First-principles data

| Compound | Space group | Theory | Remark | Energy of mixing ΔE_mix (reference states: PtCd₂Zn and PtIn₂Zn, both in space group P4/mmm) [meV per atom] |
|---|---|---|---|---|
| tetragonal Zn₂In₃CdPt₂ | I4mm, no. 107 | PBE | doubtful: it includes the strain energy of another functional's geometry | -35.83 |